When ZnAlAsTe in Pmn2_1 is calculated with r2SCANh, the volume is 25.4 Å³/atom. We ran DFT (r2SCAN) on infinite-layer CaFeO2 in P4/mmm and found that its mass density is 4.33 g/cm³, its energy relative to competing phases is 79 meV atom⁻¹ and its energy of cohesion is 5.38 eV per atom. We ran r2SCAN+rVV10 on TlC19F5 in P1 (spin polarization neglected) and found that its volume is 10.9 Å³/atom. We ran r2SCAN+rVV10 on Fe5Nb2O12 in R3 (remark: the magnetic order is undecided) and found that its largest atomic magnetic moment is 3.74 μB, its saturation magnetization is 0.00 T and its energy change from FM to the most stable non-FM ordering is -171 meV per magnetic atom.